| Compound | Method | Remark | Result |
|---|---|---|---|
| Hf–Si–Al–O–N glass (13.2 at.% Hf, 11.4 at.% Si, 11.1 at.% Al, 61.1 at.% O and 3.2 at.% N) | r²SCAN with HSE06's shift | a learned potential made the glass | calculated Tauc gap 5.39 eV; refractive index at 633 nm 1.807 |
| Si–P–O glass (27.6 at.% Si, 4.9 at.% P and 67.5 at.% O) | r²SCAN+rVV10 | a learned potential made the glass | density 2.269 g/cm³; Young's modulus 64.6 GPa; mean coordination of the cations 4.04; mean bond length 1.610 Å; formation energy -2.84 eV/atom |
| La–Si–Al–P–O glass (12 at.% La, 12 at.% Si, 5.7 at.% Al, 5.7 at.% P and 64.7 at.% O) | r²SCAN | a learned potential made the glass | static dielectric constant 10.6 |
| Al–Si–O–N glass (27.3 at.% Al, 14.7 at.% Si, 33.7 at.% O and 24.4 at.% N) | r²SCAN | a learned potential made the glass | static dielectric constant 8.98 |
| Ta–Ga–Al–O glass (23.1 at.% Ta, 5.8 at.% Ga, 1.8 at.% Al and 69.2 at.% O) | r²SCAN with HSE06's shift | a learned potential made the glass | calculated Tauc gap 4.72 eV; refractive index at 633 nm 1.988 |
| In–Zn–Sn–O glass (17.7 at.% In, 14.8 at.% Zn, 8.7 at.% Sn and 58.8 at.% O) | r²SCAN | a learned potential made the glass | static dielectric constant 15.5 |
| GeAsSeS glass (atomic ratio Ge:As:Se:S = 27:22:27:24) | r²SCAN with HSE06's shift | a learned potential made the glass; this method failed a lab check: Tauc gap, between like materials | calculated Tauc gap 1.42 eV |
| GeAsTeSe glass (atomic ratio Ge:As:Te:Se = 39:23:7:31) | r²SCAN with HSE06's shift | a learned potential made the glass | refractive index at 1550 nm 3.865 |
| amorphous La56Al44 oxide | r²SCAN | a learned potential made the glass | static dielectric constant 18.4 |
| Si–Na–Zr–Ti–O glass (20.3 at.% Si, 10 at.% Na, 4.6 at.% Zr, 3.4 at.% Ti and 61.7 at.% O) | r²SCAN+rVV10 | a learned potential made the glass | density 2.800 g/cm³; Young's modulus 61.2 GPa; mean coordination of the cations 4.62; mean bond length 1.955 Å; formation energy -2.97 eV/atom |
| GeTeSe glass (atomic ratio Ge:Te:Se = 32:56:12) | r²SCAN | a learned potential made the glass | static dielectric constant 20.6 |
| Al–Si–Zr–O–N glass (20 at.% Al, 18 at.% Si, 2 at.% Zr, 40.2 at.% O and 19.8 at.% N) | r²SCAN with HSE06's shift | a learned potential made the glass | calculated Tauc gap 4.43 eV; refractive index at 633 nm 1.779 |